{"formula": "bromellite (BeO)", "case": "(10-10)-plane biaxial strain: +2.4%", "xc": "PBEsol", "strain-induced change in total energy [meV atom⁻¹]": 11.24, "direction-averaged in-plane stress σip (positive for tension) [GPa]": 10.92}
{"formula": "trigonal TaSiC2", "sg": "P3m1, #156", "case": "ε_[0001] = -1.2%, uniaxial", "xc": "PBEsol", "lattice parameter a [Å]": 3.225, "cell parameter along the c axis [Å]": 10.75, "mass per unit volume [g/cm3]": 7.992, "average distance from each atom to its closest neighbor [Å]": 1.951, "shortest C nearest-neighbour distance [Å]": 1.865, "longest C–neighbour distance in the first coordination sphere [Å]": 2.137}